[HSE06 hybrid DFT] GeSe2 (Fdd2, orthorhombic): calculated largest spacing between adjacent energy levels near the Fermi level = 2.529 eV, calculated energy separation between the highest filled and lowest empty states = 2.529 eV; vs experiment: GeSe2 (amorphous): optical gap 2.2 eV (optical absorption)
[rVV10] MnNb2S6 (C2/m) (remark: not the ground state): incompressibility = 44 GPa
[HSE06 hybrid DFT] SrLa2(10-10) slab (P-3m1, trigonal), 9.8 Å thick film (remark: doubtful): average DOS within approximately ±0.2 eV of the Fermi level = 1.095 states/eV per atom
[r2SCAN meta-GGA] HfTiNbN3(11-20) slab (P3m1, trigonal), 9.3 Å thick film: work function Φ = 3.10 eV
[WC] InCdBr3(010) slab (Pnma, orthorhombic), 8.1 Å thick film: calculated bandgap energy = 2.99 eV
[DFT (PBEsol)] TiCoPtAl (I-4m2, tetragonal), neutral Ti on the Al site (Ti(Al)), periodic cell with 32 atoms: average DOS within approximately ±0.4 eV of the Fermi level = 0.639 states/eV per atom, spin polarisation in the vicinity of the Fermi level = 0.98 %, net spin magnetic moment per cell = 0.564 Bohr magnetons, highest spin moment of any atom = 0.263 Bohr magnetons
[DFT (PBEsol)] Nb2CP (P63/mmc), (11-20) surface, 6.5 Å film: γ_surf = 2.77 J/m²
[HSE06 hybrid DFT] MAX-phase V2GaC(11-20) slab, 4.4 Å thick film (remark: doubtful: it includes the strain energy of another functional's geometry): γ_surf = 2.49 J/m²
[DFT (PBEsol)] Au2BrI, sheet: a = 5.796 Å, b = 5.977 Å, out-of-plane distance between the outermost atoms = 4.177 Å
[DFT-LDA] Sc6CuTe2 (P-62m, hexagonal): average DOS within approximately ±0.4 eV of the Fermi level = 1.188 states/eV per atom
[HSE06 hybrid DFT] Ti4CoGe3(101) slab (I4/mcm, tetragonal), 4.4 Å thick film (remark: doubtful: it includes the strain energy of another functional's geometry): γ_surf = 1.77 J/m²
[HSE06 hybrid DFT] ScCo2Sn (P4/mmm, tetragonal): net spin moment = 0.29 μB per atom; vs experiment: ScCo2Sn (Fm-3m): saturation moment per atom 0.255 μB (at 4.2 or 5 K)
[PET-OMat-S (machine-learned potential)] Sc4BiTe3 (I4/mmm, tetragonal), substitutional Mn on the Bi site (Mn(Bi)), 1 in every 4 substituted: energy of substitution = 1.25 eV
[DFT-LDA] ordered Sc2In0.5Al0.5(11-20) slab (P-6m2, hexagonal), 9.8 Å thick film: work function Φ = 3.91 eV
[r2SCAN meta-GGA] ordered CuIn0.5Al0.5SSe (C2, monoclinic), neutral Al vacancy (V(Al)), periodic cell with 32 atoms: mean outward NN displacement Δr around the defect = -0.021 Å, largest displacement magnitude among host-lattice atoms = 0.188 Å
[DFT (PBEsol)] K2NiF4-type Ba2ZrO4, substitutional Pd on the Zr site (Pd(Zr)), 1 in every 5 substituted: calculated largest spacing between adjacent energy levels near the Fermi level = 2.083 eV, calculated energy separation between the highest filled and lowest empty states = 2.083 eV
[HSE06 hybrid DFT] YZr2Zn9 (C2/m), Hf substituting for Zr, 1 in 6: energy of substitution = 0.28 eV
[HSE06 hybrid DFT] ordered In0.5Ga0.5P0.75As0.25 (P1, triclinic), neutral In on the Ga site (In(Ga)) (site 4 of 4), periodic cell with 32 atoms: calculated largest spacing between adjacent energy levels near the Fermi level = 1.243 eV, calculated energy separation between the highest filled and lowest empty states = 1.243 eV
[r2SCAN meta-GGA] hexagonal La2O3: calculated largest spacing between adjacent energy levels near the Fermi level = 4.225 eV, calculated energy separation between the highest filled and lowest empty states = 4.225 eV; vs experiment: band gap 5.8 eV (hexagonal)
[r2SCAN meta-GGA] Y8Ge5Te (I-4, tetragonal), substitutional Si on the Ge site (Si(Ge)) (site 1 of 2), 1 in every 10 substituted: average DOS within approximately ±0.4 eV of the Fermi level = 0.663 states/eV per atom
[r2SCAN+rVV10] Fe4Co4PtNi (P4mm), Mn substituting for Fe (site 1 of 4), 1 in 16: average DOS within approximately ±0.4 eV of the Fermi level = 0.448 states/eV per atom, spin polarisation in the vicinity of the Fermi level = -42.12 %, net spin magnetic moment per cell = 80.64 Bohr magnetons, highest spin moment of any atom = 3.444 Bohr magnetons
[DFT (PBEsol)] La4Ru4SnGeSi2 (I4mm): cell volume per atom = 21.8 Å3/atom
[r2SCAN+rVV10] Mo3RuCo2Si3(11-20) slab (P3m1, trigonal), 5.9 Å thick film: average DOS within approximately ±0.2 eV of the Fermi level = 0.659 states/eV per atom
[r2SCAN meta-GGA] NaTl2MnCl6 (I4/m, tetragonal), substitutional Cd on the Na site (Cd(Na)), 1 in every 5 substituted: net spin magnetic moment per cell = 21 Bohr magnetons, highest spin moment of any atom = 3.951 Bohr magnetons
[r2SCAN+D3(BJ)-ATM] In2S2Te (I41md, tetragonal), substitutional P on the S site (P(S)), 1 in every 12 substituted (remark: doubtful: it includes the strain energy of another functional's geometry): energy of substitution = 2.41 eV
[vdW-DF3-opt2] La4GeP2 (Cmcm, orthorhombic) (remark: doubtful: it includes the strain energy of another functional's geometry): formation energy = -1.17 eV/atom
[r2SCAN meta-GGA] cabriite (Pd2CuSn), neutral Cu vacancy (V(Cu)) (next to 8 Pd and 4 Sn), periodic cell with 32 atoms: mean outward NN displacement Δr around the defect = -0.011 Å, largest displacement magnitude among host-lattice atoms = 0.129 Å
[HSE06 hybrid DFT] CaO4Cl2, neutral O vacancy in a sheet, 28-atom cell (remark: doubtful): electron affinity = 1.03 eV
[r2SCAN+rVV10] Mg6Y2Zr (P6/mmm, hexagonal): average DOS within approximately ±0.2 eV of the Fermi level = 0.879 states/eV per atom
[HSE06 hybrid DFT] Ir2Rh (P4/mmm), neutral Ir-on-Rh antisite, 54-atom cell: average DOS within approximately ±0.4 eV of the Fermi level = 0.791 states/eV per atom
[SevenNet-0 (machine-learned potential)] PdAsO4 (I41md), (110) surface, 4.6 Å film: γ_surf = 0.31 J/m²
[HSE06 hybrid DFT] SrTiO3(010) slab (P21/m, monoclinic), 5.8 Å thick film: calculated direct band gap = 5.038 eV; vs experiment: bulk SrTiO3 (cubic perovskite): smallest direct gap 3.75 eV (Γ-Γ)